When tetragonal Sr2InVO6 in P4/mmm is calculated with rSCAN (remark: doubtful: it includes the strain energy of another functional's geometry), the formation energy from the elements is -2.63 eV/atom.
When rhombohedral Cd3In2O6 in R3m is calculated with GGA-PBE (remark: doubtful: it includes the strain energy of another functional's geometry), the formation energy from the elements is -1.22 eV/atom.
When Sn4SiGe5 in Imm2 is calculated with PET-OMAD-S (machine-learned potential), the formation energy from the elements is 0.07 eV/atom.
When monoclinic YInGa2Al2As6 in Cm is calculated with MACE-MPA-0 (machine-learned potential), the formation energy from the elements is -0.42 eV/atom.
When GaB3N3Sb in Cm is calculated with PBE+D3(BJ), the formation energy from the elements is -0.11 eV/atom.
We ran r²SCAN on orthorhombic SnGePb in Imm2 and found that its formation energy from the elements is 0.15 eV/atom.
We ran r²SCAN on rhombohedral BiFeO3 in R3c (remark: not the ground state) and found that its formation energy from the elements is -1.45 eV/atom.
When MgSn3O4 in P4mm is calculated with rVV10, the formation energy from the elements is -1.67 eV/atom.
When trigonal Cd2HgS2Se in P3m1 is calculated with GGA-PBE, the formation energy from the elements is -0.46 eV/atom.
We ran PBE+U on SrNi2HfO6 in R-3c and found that its formation energy from the elements is -2.31 eV/atom.
We ran PET-OMAD-S (machine-learned potential) on rhombohedral Pb2NCl in R-3m and found that its formation energy from the elements is -0.11 eV/atom.
We ran BLYP on monoclinic TiMoGe4 in P2/c and found that its formation energy from the elements is 0.02 eV/atom.